Computed values

Q: What does PET-MAD-S 1.6 (machine-learned potential) give for orthorhombic Ru2TaVO8 [Imm2] (+2.4% biaxial strain in the (010) plane)?
A: The E_strain is 19.95 meV per atom and the mean in-plane normal stress in the tension-positive convention is 11.69 GPa.

Task: estimate the EAM (force field) result for tetragonal Co2Pt3Ni2 [I4mm] (+2.4% uniaxial strain along [110], other dimensions held).
Answer: E_strain 6.218 meV per atom and axial stress under uniaxial loading (tensile positive) 6.487 GPa